Calculated properties

At the HSE level, an O vacancy near the interface of SiO2 on Si0.75Ge0.25(110) strained to Si (0.3 Å into the amorphous SiO2 from interface 1, at a site bonded to 2 Si) (remark: one site in one model; one charge is only metastable; includes a wider rearrangement of the stack; this method missed its lab check) shows a thermodynamic charge transition level ε(0/-1) referenced to the Si0.75Ge0.25 valence band maximum of 2.62 eV, a conduction band minimum of Si0.75Ge0.25 minus the (0/-1) charge transition level of -1.73 eV, a Fermi level above the amorphous SiO2 VBM at which charge states 0 and -1 have equal formation energy of 6.43 eV, an energy from the 0/-1 transition level up to the amorphous SiO2 CBM of 1.04 eV, a thermodynamic charge transition level ε(0/-2) referenced to the Si0.75Ge0.25 valence band maximum of 1.79 eV and a conduction band minimum of Si0.75Ge0.25 minus the (0/-2) charge transition level of -0.90 eV.